First-principles data

With r2SCAN, we obtain for CdPb2Se4Sn (R-3m, no. 166) a cell parameter a of 4.253 Å, a c of 41.69 Å, a calculated density of 7.334 g/cm³ and a mean nearest-neighbour distance of 2.976 Å.